migration of the complex of substitutional Nb and a vacancy on Al sites along the Σ3 (112) symmetric tilt grain boundary about [1$\bar{1}$0] in CsCl-structured IrAl; PBEsol (remark: not checked against measurements); segregation energy referenced to the identical defect in bulk IrAl (negative values favor segregation) -0.51 eV